formula, system, method, remark, stable charge state at the a-HfO2 VBM [e], stable defect charge for the Fermi level at the bottom of the conduction band of amorphous HfO2 [e]
V_O near the a-HfO2/a-Al2O3 interface, "1.9 Å into the amorphous Al2O3 from interface 1, at a site bonded to 3 Al", TASK, one site in one model; shallow levels aren't counted; a lower structure may be missing, 2, 0.00